## Mg5IrPd4 (space group P4/mmm), Ni substituting for Ir, 1 in 4
r²SCAN results
substitution energy: 0.45 eV

## trigonal VSi2 (space group P3212), lead on the vanadium site (Pb_V), 1 in 9
HSE results
substitution energy: 7.63 eV